{"formula": "monoclinic HfO2", "case": "F-Ba pair (F_O–Ba_Hf)", "xc": "r2SCAN", "metastable E(−/0) - E_VBM [eV]": 0.70, "metastable E(3−/2−) - E_VBM [eV]": 4.69}